Crystal  Symmetry  Case  Functional  Remark  ΔE<sub>f</sub> [eV]
Ag<sub>2</sub>Ta<sub>4</sub>O<sub>11</sub>  No. 167  neutral V<sub>Ta</sub>, Wyck. 6b, frac. coords. 0 0 0, Ta-rich environment  r²SCAN  ends as Ag on Ta's site beside a vacancy of Ag  14.08
Ca<sub>3</sub>Ni<sub>3</sub>Si<sub>2</sub>  No. 62  neutral V<sub>Si</sub>, Si-rich growth conditions, 4c site at fractional coordinates (0.12, 0.25, 0.89)  r²SCAN  -  2.56
MoSi2-type Zr2Pd  I4/mmm  neutral Zr vacancy, Zr-rich  r²SCAN  ends as Pd on Zr's site, 3.7 Å from a vacancy of Pd  2.49